HfSnS2Se2, two-dimensional crystal, isotropic in-plane strain of +1.5% by LDA → electronic DOS in a window of about ±0.2 eV centered on the Fermi energy 0.191 states/eV per atom, ΔE vs. the undeformed cell 4.371 meV/atom, average in-plane stress (tensile positive) 1.172 N/m
rhombohedral In2Ga3Sb5 (space group R3m, no. 160) by AM05 → electronic DOS in a window of about ±0.2 eV centered on the Fermi energy 0.037 states/eV per atom
trigonal NiCoS2 (space group P-3m1, no. 164) by PBEsol → electronic DOS in a window of about ±0.2 eV centered on the Fermi energy 0.863 states/eV per atom, avg. Fermi velocity vF 3.087 10⁵ m/s
hexagonal V2SeP (space group P-6m2, no. 187) by PBE → electronic DOS in a window of about ±0.2 eV centered on the Fermi energy 0.662 states/eV per atom, avg. Fermi velocity vF 2.991 10⁵ m/s
monoclinic Pt7Ni (space group P2/m, no. 10), (001) biaxial strain, ε∥ = +2%, ε⊥ = 0 by PBEsol → electronic DOS in a window of about ±0.2 eV centered on the Fermi energy 1.775 states/eV per atom, spin polarization near the Fermi level -20.67 %, largest on-site spin moment 0.815 μB, ΔE vs. the undeformed cell 21.23 meV/atom, average in-plane stress (tensile positive) 10.96 GPa
tetragonal NbRuCo3Cu3 (space group P-4m2, no. 115) by PBEsol → electronic DOS in a window of about ±0.2 eV centered on the Fermi energy 0.961 states/eV per atom, spin polarization near the Fermi level -40.37 %, largest on-site spin moment 1.230 μB
NbWGeSi3 (space group Amm2), +3.6% biaxial strain in the (100) plane by rev-vdW-DF2 → electronic DOS in a window of about ±0.2 eV centered on the Fermi energy 0.291 states/eV per atom
monoclinic Pb4GeSn3 (space group P2, no. 3) by revTPSS → electronic DOS in a window of about ±0.2 eV centered on the Fermi energy 0.190 states/eV per atom
tetragonal ZrTaPtZn (space group P4mm, no. 99) by rev-vdW-DF2 → electronic DOS in a window of about ±0.2 eV centered on the Fermi energy 0.905 states/eV per atom, avg. Fermi velocity vF 3.848 10⁵ m/s
trigonal HfTe2 (hafnium ditelluride) (space group P-3m1, no. 164) by PBE+D3(BJ) → electronic DOS in a window of about ±0.2 eV centered on the Fermi energy 0.297 states/eV per atom, avg. Fermi velocity vF 5.128 10⁵ m/s, basal-plane Drude plasma energy ħω_p 3.286 eV, intraband plasma frequency ωp (E ∥ c) 1.891 eV, product of resistivity and electron mean free path, averaged over directions 32.90 10⁻¹⁶ Ω m², ab-plane ρ × λ 25.50 10⁻¹⁶ Ω m²
cubic NaWO3 by PBEsol (remark: doubtful) → electronic DOS in a window of about ±0.2 eV centered on the Fermi energy 0.194 states/eV per atom
TaSnSe4, sheet by r2SCAN → electronic DOS in a window of about ±0.2 eV centered on the Fermi energy 0.423 states/eV per atom